Simulation summary

Mg5CuGa2 in P63/mmc by r2SCAN meta-GGA => formation energy -0.13 eV/atom
ordered Ba0.75Sr0.25C2O4 in P1 by r2SCAN meta-GGA => formation energy -1.96 eV/atom